Simulation summary

H5As3O10 in P-1, sheet, 2 layers
functional: r2SCAN+D4
IP: 7.83 eV